Computed values

1. orthorhombic antimony selenide: HSE06@PBE calculated VBM–CBM gap 1.3 eV [experiment: band gap = 1.2 eV (orthorhombic)]
2. lead zirconate (PbZrO$_3$) (P4mm): DFT-PBE calculated VBM–CBM gap 2.2 eV
3. Cd1 Cl4 Li2 (Fd$\bar{3}$m): HSE06+D3(BJ) calculated VBM–CBM gap 5.2 eV
4. hafnium carbide (HfC), (110) film, approx. thickness 10 Å, Nb instead of the outermost Hf: DFT-PBEsol calculated VBM–CBM gap 0.0 eV
5. Ga1 In3 S6 (R3): DFT-r2SCAN calculated VBM–CBM gap 0.7 eV
6. TlGaSeTe (R3m), sheet, 1 layer: PBE+D3(BJ) calculated VBM–CBM gap 1.3 eV
7. Bi3 Sb1 Se1 Te5 (Pm), sheet, layer number N = 1: HSE06@PBE calculated VBM–CBM gap 1.4 eV
8. Ba2 F3 H1 (R3m), (11$\bar{2}$0) surface, 4.4 Å thick film: PBE+D3(BJ) (remark: doubtful) calculated VBM–CBM gap 4.7 eV